Sn₂CrLiSe₆ [C2/m]; r²SCANh; band gap by r2SCANh 1.32 eV; excess of the least direct gap over the band gap by r2SCANh 0.00 eV
PbNi(CN)4 [P2/c]; r²SCANh; band gap by r2SCANh 3.08 eV